Simulation summary

[PBE] CFKO3Sr (space group #187) (remark: without LO-TO splitting): top zone-centre optical mode = 1398 cm-1
[SevenNet-0 (machine-learned potential)] HfZrO4 (space group P-4m2), +1.5% biaxial strain in the (001) plane (remark: without LO-TO splitting): top zone-centre optical mode = 607 cm-1
[EAM (force field)] Ag3Fe2Pd3 (space group #99) (remark: without LO-TO splitting): top zone-centre optical mode = 216 cm-1
[PBEsol] Al2NP (space group R3m), -1.2% biaxial strain in the (0001) plane (remark: without LO-TO splitting): top zone-centre optical mode = 642 cm-1
[PBEsol] ordered In0.5Al0.5Sb (space group #156), +0.5% equibiaxial strain in (0001) (remark: without LO-TO splitting): top zone-centre optical mode = 303 cm-1
[PBE+D3(BJ)] Bi2Sb2Se3Te3 (space group Cm), at 4.5 GPa (remark: without LO-TO splitting): top zone-centre optical mode = 185 cm-1
[MACE-MPA-0 (machine-learned potential)] CaC2-type C2La, uniaxial strain ∥ [001]: +1.6% (remark: without LO-TO splitting): top zone-centre optical mode = 1646 cm-1
[PET-OMAD-S (machine-learned potential)] ordered InP0.5As0.5 (space group #115) (remark: without LO-TO splitting): top zone-centre optical mode = 297 cm-1
[AM05] CLi6Se (space group #166) (remark: without LO-TO splitting): top zone-centre optical mode = 564 cm-1
[EAM (force field)] Fe5Ni (space group Cmmm) (remark: without LO-TO splitting): top zone-centre optical mode = 383 cm-1
[GFN1-xTB (tight binding)] Co3RuSi8 (space group Pmmm) (remark: without LO-TO splitting): top zone-centre optical mode = 406 cm-1
[WC] BaBr6Pb (space group #166) (remark: without LO-TO splitting): top zone-centre optical mode = 168 cm-1
[PET-OMat-S (machine-learned potential)] ordered In0.5Ga0.5P0.5As0.5 (space group #160), uniaxial [0001] strain of +1.5%, laterally clamped (remark: without LO-TO splitting): top zone-centre optical mode = 296 cm-1
[MACE-MPA-0 (machine-learned potential)] O6SnSr2Zr (space group #83) (remark: without LO-TO splitting): top zone-centre optical mode = 702 cm-1
[MACE-MPA-0 (machine-learned potential)] ordered Zr0.25Hf0.75O2 (space group #10), with the lattice vectors of ZrTi3O8 (remark: without LO-TO splitting): top zone-centre optical mode = 841 cm-1
[PBEsol] AlBa2O6Ta (space group #225) (remark: doubtful; without LO-TO splitting): top zone-centre optical mode = 780 cm-1